Simulation summary

monoclinic HfO2 [P21/c], As on Hf's site, charge -1, no free-carrier scattering, 1e20 defects/cm³, averaged over directions / PBEsol (partly with r²SCAN force constants) + T-matrix and Boltzmann transport (remark: the same calculation in r2SCAN missed its lab check on dopants that give free carriers; the host's anharmonic force constants fit less well than usual) / LTC at room temperature with the defect modelled solely by its mass difference ΔM: 12.6 W m⁻¹ K⁻¹
clean (110) facet of W, reaction Mo(CO)6 → Mo(CO)5* + CO* at a full inhibitor layer of (dimethylamino)trimethylsilane (bound by SiMe3(NMe2) → SiC5H14N* + ½ H2; 2.0 per nm²), 1.48 nm² periodic slab model / optB88-vdW//r²SCAN+rVV10 (remark: not checked against measurements; from a constrained structure, not a true saddle; the inhibitors move aside, over an unknown barrier; the top may be a constrained point on the way into the layer) / energy of the transition state with respect to the separated reactants: -0.34 eV / inhibitor-induced shift in transition-state energy (inhibited minus uninhibited surface, each at its best site): 4.16 eV
gaseous AlMe2(CH2SiMe3), name: dimethyl(trimethylsilylmethyl)aluminium / r²SCAN-D4//ωB97X-D3(BJ) / adiabatic IE: 7.91 eV
ion-pair production in the gas phase (e + TiCl₂(NH₃) → TiCl(NH₃)⁺ + Cl⁻ + e) / CCSD(T)//ωB97X-D3(BJ) (remark: not checked against measurements) / thermochemical reaction threshold ΔE(0 K): 7.57 eV
4H-CSi, Oᵢ defect, at the global minimum of its migration energy profile / HSE (remark: a rival form or path lies close; not checked against measurements) / lowest principal value of the force dipole tensor at defect charge q = 0 (positive when it dilates the crystal): 3.0 eV / intermediate principal elastic dipole component, charge 0 (sign convention: positive = expansive): 7.7 eV / maximum eigenvalue of the elastic dipole tensor Pij for q = 0 (positive = expansive): 31.7 eV
hydrogenated amorphous silicon carbonitride (SiCN:H) with 21% H (modelled as Si46N32C26H28), reaction Si-N + HF → Si-F + H-N of one molecule with one Si-N bond, at one 1.73 Å bond picked as typical, with the attacked Si bonded to 2 N and 2 C, and the leaving N to 3 Si at angles of 121° and 122° to the bond / r²SCAN+rVV10 (remark: barely checked against measurements; the glass is a bond-switching model; this glass's gap and easiest reactions may be those of defects; probably about 0.2 eV too low, to judge by coupled cluster on molecules; the highest of 2 saddles; the attacked bond doesn't fully break) / saddle-point energy (isolated molecule + pristine glass taken as zero): 1.06 eV / activation energy relative to the molecule's lowest-energy state next to the bond: 1.47 eV
B3 (zinc blende) AlN substitutionally doped with 8.33 cation% Mg and 8.33 anion% O, relaxed lattice parameters and positions (zero stress), one Al₄₄Mg₄N₄₄O₄ SQS, no configurational averaging / HSE06 on r²SCAN+rVV10 geometries (remark: not checked against measurements) / total energy relative to the wurtzite structure: 47.5 meV per formula unit
uncovered (111) face of rhodium, N atom (in C4H13NSi2; bonded to H and 2 Si, and to Rh of the surface) of reacted SiMe3(NHSiMe3) (split into C4H13NSi2 (on Rh) and 2 × CH3 (on Rh)), 1.01 nm⁻² coverage / PBEsol ΔSCF on r²SCAN+rVV10 geometries (remark: not checked against measurements; other products may be lower) / core-level N 1s binding-energy shift (relative to N bonded to H and 2 Si in gaseous SiMe3(NHSiMe3), after adding the adsorbate-free surface's work function): 0.23 eV
gas-phase abstraction Pt(MeCp)(CH3)3 + OH → Pt(cyclo[C(CH2)CHCHCHCH])(CH3)3 + H2O / r²SCAN-D4//ωB97X-D3(BJ) (remark: the same calculation in ωB97M-V missed its lab check on activation energies) / enthalpy of activation at 298 K (doublet pathway, from separated reactants): -33.0 kJ/mol
perovskite cell of 4 SrTiO₃ units with co-substitution of 1 Sr by La and 1 Ti by Al, lowest arrangement found, (111) film at -2% biaxial strain, space group P1, pseudocubic axes a ≤ b ≤ c, single domain at 0 K and fixed strain / LDA (remark: the same calculation in r2SCAN+rVV10 missed its lab check; for one orientation of the dopants; the cell is polar, so this may be a frozen ferroelectric's response; r2SCAN+rVV10 missed a lab check of how strain shifts anatase's soft mode; omits the quantum motion that keeps real SrTiO3 non-polar) / change in out-of-plane polarization from 0 to 1 MV/cm, for the softer sign of the field: 5.72 μC/cm2 / capacitive energy density at 1 MV/cm (E ⊥ film plane, softer bias direction): 2.87 J/cm³
the Σ43 (556)[1-10] symmetric tilt grain boundary in bcc Mo / GGA-PBEsol (remark: not checked against measurements) / separation work: 4.71 J/m2
gaseous SiH2Cl, name: chlorosilyl radical / ωB97M-V//ωB97X-D3(BJ) (remark: not checked against measurements) / vertical ionisation energy (VIE): 8.71 eV / VEA: 1.18 eV / vertical photodetachment energy of the anion: 2.54 eV